Computed values

With DFT-HSE06, we obtain for interstitial oxygen near the interface between amorphous HfO₂ and the underlying amorphous InGaZn₄O₇ (5.1 Å into the amorphous InGaZn4O7 from interface 2, bonded to 2 Ga + 2 Zn at charge 0, bonded to 2 Ga + 2 Zn at charge -2) (remark: one site in one model; shallow levels aren't counted; the defect moves or rebonds away from this site) a stable charge state at the VBM of amorphous InGaZn₄O₇ of 0.00 e and an equilibrium defect charge in the n-type limit, EF = EC of amorphous InGaZn₄O₇ of -2 e.

With DFT-HSE06, we obtain for Zn-on-Al substitutional defect near the amorphous Al₂O₃/amorphous InGaZn₄O₇ heterointerface (1.9 Å into the amorphous Al2O3 from interface 2, at a site bonded to 5 O) (remark: one site in one model; shallow levels aren't counted) a stable charge state at the VBM of amorphous InGaZn₄O₇ of 1 e and an equilibrium defect charge in the n-type limit, EF = EC of amorphous InGaZn₄O₇ of -1 e.